DFT results

1T-MnLi2O2 (start: HSE06) was studied in spin-polarised G0W0@HSE06, where its separation between the conduction band edge and the lowest unoccupied d level in G₀W₀ starting from HSE06 equals 1.34 eV.
tetragonal VPbO3 was studied in spin-polarised G0W0@HSE06, where its separation between the conduction band edge and the lowest unoccupied d level in G₀W₀ starting from HSE06 equals 0.00 eV.
Within spin-polarised G0W0@HSE06, FeO [C2/c] (start: HSE06) is found to have a separation between the conduction band edge and the lowest unoccupied d level in G₀W₀ starting from HSE06 of 1.17 eV.
double perovskite barium nickel tungstate was studied in spin-polarised G0W0@HSE06, where its separation between the conduction band edge and the lowest unoccupied d level in G₀W₀ starting from HSE06 equals 0.00 eV.
Within spin-polarised G0W0@HSE06, monoclinic Cr3AgO8 [C2/m, no. 12] is found to have a separation between the conduction band edge and the lowest unoccupied d level in G₀W₀ starting from HSE06 of 0.00 eV.